[r²SCAN+SOC] delafossite LaCuO₂ in No. 166, electrons as charge carriers: Seebeck coefficient at 300 K (doping 1e+18 per cm³) = -574 μV/K, Seebeck coefficient at 300 K (doping 1e+19 per cm³) = -376 μV/K, Seebeck coefficient at 300 K (doping 1e+20 per cm³) = -188 μV/K, Seebeck coefficient at 300 K (doping 1e+21 per cm³) = -56 μV/K